DFT results

With DFT (r2SCAN), we obtain for SrAgBi intermetallic in P-6m2 a C13 of 11.12 GPa, a C33 of 63.86 GPa, a C44 of 12.42 GPa, a polycrystalline Poisson's ratio ν (Hill average) of 0.287, a longitudinal sound velocity vl (polycrystalline) of 3.074 km/s and a transverse sound velocity vt of the polycrystalline aggregate of 1.680 km/s.
With DFT (PBEsol), we obtain for K2TeCl4I2 in I4/m a C13 of 8.97 GPa, a C33 of 18.77 GPa, a C44 of 6.43 GPa, a polycrystalline Poisson's ratio ν (Hill average) of 0.294, a longitudinal sound velocity vl (polycrystalline) of 2.148 km/s and a transverse sound velocity vt of the polycrystalline aggregate of 1.160 km/s.
Calculations on CaGaAsO in P63mc with DFT (PBEsol) yield a C13 of 35.12 GPa, a C33 of 95.57 GPa, a C44 of 30.73 GPa, a polycrystalline Poisson's ratio ν (Hill average) of 0.264, a longitudinal sound velocity vl (polycrystalline) of 5.128 km/s and a transverse sound velocity vt of the polycrystalline aggregate of 2.904 km/s.
Calculations on Co3AgAl4 intermetallic in P3m1 with rVV10 yield a C13 of 67.81 GPa, a C33 of 215.2 GPa, a C44 of 32.00 GPa, a largest atomic spin magnetic moment of 1.388 μB, a polycrystalline Poisson's ratio ν (Hill average) of 0.354 and a longitudinal sound velocity vl (polycrystalline) of 5.337 km/s.